An ordered alloy with S substituting for 1 of 16 Cu atoms in Cu (No. 225) (neutral Cu15S cell of symmetry Im-3m, in tension along [110], other stresses relaxed) was studied in DFT-PBEsol, where its Cauchy stress at 10% tensile strain equals 4.18 GPa.
An ordered alloy with Se substituting for 1 of 8 As atoms in GaAs (No. 216) (neutral Ga8As7Se cell of symmetry F-43m, in tension along [111], other stresses relaxed) was studied in RPBE, where its Cauchy stress at 12.1% tensile strain equals 7.20 GPa, its Cauchy stress at 12.5% tensile strain equals 7.21 GPa, its Cauchy stress at 13.1% tensile strain equals 7.05 GPa, its Cauchy stress at 13.8% tensile strain equals 6.87 GPa and its Cauchy stress at 15% tensile strain equals 6.90 GPa.